bare Ru(0001), surface Ru atom (bonded to 9 Ru, and to P of the adsorbate; 0.1 Å above the adsorbate-free surface's top heavy atom; one of 3 alike) beside reacted PCl3 (split into P (on Ru) and 3 × Cl (on Ru)), coverage 0.99 per nm² | r2SCAN on r2SCAN+rVV10 geometries (remark: other products may be lower) | Ru Bader charge (ground state): -0.02 e | Ru Bader charge (core-hole state, incl. hole charge): -0.33 e | spread of initial-state Ru 3d5/2 binding-energy shifts over like sites (maximum minus minimum): 0.15 eV